* wurtzite Al0.75Sc0.25N with Si on 6.25% of the cation sites and compensating vacancies on 2.08% of the cation sites, (0001) film at 0% biaxial strain, one quasi-random Al32Sc12Si3N48 cell, single domain: r2SCAN (remark: not checked against measurements) C11 323 GPa, C12 141 GPa, C13 116 GPa, C33 244 GPa, C44 101 GPa
* bare amorphous InGaZnO4, O atom (bonded to C, and to Zn of the surface) of intact adsorbed dicobalt hexacarbonyl tert-butylacetylene, coverage 0.86 per nm²: PBEsol ΔSCF on r2SCAN+rVV10 geometries (remark: not checked against measurements; one small patch, and a learned potential made the glass) core-level O 1s binding-energy shift (relative to O bonded to C in gaseous CCTBA) -0.04 eV
* CoSi2 [Fm-3m], cleavage on the (111) plane, fluorite-type structure, cut between atomic planes 1.53 Å apart, with Si outermost on both sides: r2SCAN unrelaxed separation energy at an opening displacement of 0.15 Å 0.166 J/m^2, unrelaxed separation energy at an opening displacement of 0.3 Å 0.543 J/m^2, unrelaxed separation energy at an opening displacement of 0.45 Å 1.004 J/m^2, unrelaxed separation energy at an opening displacement of 0.6 Å 1.466 J/m^2, unrelaxed separation energy at an opening displacement of 0.8 Å 2.018 J/m^2, unrelaxed separation energy at an opening displacement of 1.05 Å 2.556 J/m^2
* gas-phase dissociation i-C3F7CN⁺ (much stretched) → CF3CFCN + CF3⁺, parent molecule: heptafluoroisobutyronitrile: ωB97M-V//ωB97X-D3(BJ) (remark: not checked against measurements; DFT may falsely share the charge between the ion's pieces) dissociation energy at 0 K 0.05 eV